DFT-r2SCAN gives a (110)-oriented ordered MgS0.5Te0.5 surface (No. 122) (4.3 Å slab) a VBM depth below vacuum of 6.40 eV.
DFT-r2SCAN predicts that a Ta substitutional on vanadium (Ta_V) (next to 6 Al and 6 V) in V5Al4 (No. 139) (1 out of 15) has a lattice parameter along the a axis of 8.703 Å, a c-axis length of 3.402 Å, a mean dopant–neighbour distance over the 12 closest atoms of 2.761 Å and a lattice volume change on a per-atom basis of 1.522 %.
DFT-HSE06 gives the (100) surface of MgZn4S4Se (Imm2) (5.8 Å film) an E_vac − E_CBM of 3.15 eV.
BLYP gives the (001) surface of CaNbO3 (Pnma) (10.9 Å film) a work function Φ of 2.15 eV.
DFT-r2SCAN gives Bi3SbTe6 (P21/m) a shear sound speed (polycrystalline) of 1.039 km s⁻¹ and a Debye temperature derived from elastic moduli of 104.1 K.
HISS+SOC gives a slab cut parallel to the (010) plane of Al2Cu (~8 Å thick ({110} of the parent cubic lattice), outermost Cu replaced by Ru) a calculated bandgap energy of 0.00 eV.
OFR2 gives a slab cut parallel to the (101) plane of Nb2Co (with a thickness of about 10 Å) a work function Φ of 4.08 eV.
revTPSS gives Cd5Zn2Se7 (No. 160) (remark: doubtful: it includes the strain energy of another functional's geometry) an E_f of -0.55 eV atom⁻¹.
DFT-PBEsol predicts that Sc5Fe (C2/m) has a mean atomic volume of 20.7 Å3/atom.
SCAN predicts that PdCoNiAuIn6 (Pm) has a density of states within about 0.4 eV of the Fermi energy of 0.350 states/eV per atom.
SevenNet-0 (machine-learned potential) gives La3YTe4O4 (No. 5) a G_H of 29.15 GPa, a modulus of elasticity (Hill average) of 78.29 GPa, a maximum zone-centre vibrational frequency of the computational cell of 456.8 cm-1, an energy relative to the composition-weighted average of LaTeO and YTeO in their Cmce forms of 8.997 meV atom⁻¹, an isotropic Poisson ratio (VRH) of 0.343 and a polycrystalline P-wave velocity of 4.355 km s⁻¹.
AM05 predicts that a Ga substitutional on Ge (Ga_Ge) in Hf2Ge (No. 140) (1 out of 8) has a density of states within about 0.4 eV of the Fermi energy of 0.518 states/eV per atom.
DFT-PBEsol predicts that a Ta substitutional on vanadium (Ta_V) in TiV2Pt9 (No. 123) (1 out of 8) has a substitutional energy of -0.87 eV.
MACE-MPA-0 (machine-learned potential) predicts that IrGaGe2 (Cmcm) has a G_H of 47.83 GPa, a modulus of elasticity (Hill average) of 127.3 GPa, an isotropic Poisson ratio (VRH) of 0.330, a polycrystalline P-wave velocity of 4.328 km s⁻¹, a shear sound speed (polycrystalline) of 2.178 km s⁻¹ and a Debye temperature derived from elastic moduli of 284.1 K.
DFT-HSE06 gives a neutral Na interstitial in double perovskite Cs2NaSbCl6 (Fm-3m) (30-atom cell) a calculated maximum gap around the Fermi energy of 1.875 eV, a calculated E_LUMO − E_HOMO of 1.690 eV, a net spin magnetisation per cell of 1 μ_B and a maximum site-projected spin moment of 0.377 μ_B.
DFT-PBEsol predicts that SnSi8C (No. 160) has a calculated bandgap energy of 0.00 eV.